First-principles data

At the AM05 level, monoclinic Zn2SiF8(001) surface (space group C2/m) (8.5 Å thick layer) (remark: doubtful: it includes the strain energy of another functional's geometry) shows a surface energy σ of 0.20 J m⁻².

According to SevenNet-l3i5 (machine-learned potential), hexagonal scandium antimonide(11-20) surface (space group P63/mmc) (10.2 Å thick layer) has a surface energy σ of 1.02 J m⁻².

At the HSEsol+SOC level, trigonal WMoCr(11-20) surface (space group P3m1) (8.6 Å thick layer) (remark: doubtful: it includes the strain energy of another functional's geometry) shows a surface energy σ of 3.81 J m⁻².

At the r2SCAN meta-GGA level, monoclinic RbTlO(110) surface (space group C2/m) (10.6 Å thick layer) shows a surface energy σ of 0.29 J m⁻².

According to WC, orthorhombic Cu2SnS2Se(110) surface (space group Cmc21) (17.3 Å thick layer) (remark: doubtful: it includes the strain energy of another functional's geometry) has a surface energy σ of 0.46 J m⁻².

According to GAM, orthorhombic YPtGa4(110) surface (space group Cmcm) (4.1 Å thick layer) (remark: doubtful: it includes the strain energy of another functional's geometry) has a surface energy σ of 1.03 J m⁻².

At the PET-OMat-S (machine-learned potential) level, monoclinic Y2CrMoCSi2(010) surface (space group Cm) (5.6 Å thick layer) shows a surface energy σ of 1.95 J m⁻².

At the PET-MAD-S 1.6 (machine-learned potential) level, monoclinic ordered Sn0.4Ge0.6Se0.8Te0.2(010) surface (space group Cm) (4.1 Å thick layer) shows a surface energy σ of 0.21 J m⁻².

At the HSE06 hybrid DFT level, orthorhombic TiCo2NiSi2(100) surface (space group Pmn21) (3.6 Å thick layer) (remark: doubtful: it includes the strain energy of another functional's geometry) shows a surface energy σ of 2.17 J m⁻².

According to DFT-LDA, tetragonal ZrCuGeAs(100) surface (space group P4/nmm) (9.2 Å thick layer) (remark: doubtful: it includes the strain energy of another functional's geometry) has a surface energy σ of 1.77 J m⁻².

According to DFT (PBEsol), tetragonal Co2PdNi2(110) surface (space group I4/mmm) (5.4 Å thick layer) has a surface energy σ of 2.46 J m⁻².

At the r2SCAN meta-GGA level, tetragonal Ag4Al(100) surface (space group I4/m) (9.5 Å thick layer) shows a surface energy σ of 1.18 J m⁻².

According to HSE06 hybrid DFT, the (100) surface of TiMoCu (space group P4/nmm) (6.2 Å film) (remark: doubtful: it includes the strain energy of another functional's geometry) has a surface energy σ of 2.81 J m⁻².

According to HSE12, rhombohedral SrZrPI(11-20) surface (space group R3m) (4.0 Å thick layer) (remark: doubtful: it includes the strain energy of another functional's geometry) has a surface energy σ of 0.63 J m⁻².

According to HSE06 hybrid DFT, orthorhombic ordered Hg0.5Zn0.5Te(100) surface (space group Pmn21) (6.6 Å thick layer) has a surface energy σ of 0.20 J m⁻².

At the WC level, orthorhombic Sr3Mg2Au3Sn(010) surface (space group Amm2) (13.5 Å thick layer) (remark: doubtful: it includes the strain energy of another functional's geometry) shows a surface energy σ of 1.05 J m⁻².

At the DFT-LDA level, the (010) surface of Ti6RuCu5 (space group Cmm2) (19.6 Å film) (remark: doubtful: it includes the strain energy of another functional's geometry) shows a surface energy σ of 2.22 J m⁻².

According to rev-vdW-DF2, the (100) surface of Pd7SnGe2 (space group I4/mmm) (8.0 Å film) (remark: doubtful: it includes the strain energy of another functional's geometry) has a surface energy σ of 1.40 J m⁻².

According to HSE06 hybrid DFT, rhombohedral Au2Sn3(10-11) surface (space group R-3c) (8.8 Å thick layer) (remark: doubtful: it includes the strain energy of another functional's geometry) has a surface energy σ of 0.43 J m⁻².

At the BEEF-vdW level, orthorhombic ordered Mg0.2Zn0.8S0.8Se0.2(100) surface (space group Imm2) (7.7 Å thick layer) (remark: doubtful: it includes the strain energy of another functional's geometry) shows a surface energy σ of 0.48 J m⁻².

According to DFT (PBEsol), cubic Rh3Ni(111) surface (space group Pm-3m) (10.7 Å thick layer) has a surface energy σ of 2.30 J m⁻².

According to DFT (PBEsol), tetragonal NiAgCu2(100) surface (space group I4/mmm) (9.3 Å thick layer) has a surface energy σ of 1.73 J m⁻².

At the PET-OMAD-S (machine-learned potential) level, tetragonal BaPd2GaSb(100) surface (space group P4/nmm) (6.9 Å thick layer) shows a surface energy σ of 0.73 J m⁻².

According to PET-OMAD-S (machine-learned potential), hexagonal CaLaPd4Ga2(11-20) surface (space group P-6m2) (8.7 Å thick layer) has a surface energy σ of 1.03 J m⁻².